HSE run on SrLa2SnO6 [R3] finished: calculated band gap = 5.10 eV
r2SCAN-L run on Hf4InC2Sb [P-6m2], at 5 GPa (remark: doubtful: the average over energy may be far from the value at the Fermi level itself, and can even change the other way) finished: density of states within about 0.2 eV of the Fermi energy = 0.350 states/eV per atom
r²SCAN run on ZrMn4In [F-43m], spin arrangement: tetrahedral finished: calculated band gap = 0.00 eV
evGW0@r2SCAN run on C3H5N9 [P-1], under biaxial strain of +1.5% in the (001) plane finished: calculated band gap = 6.83 eV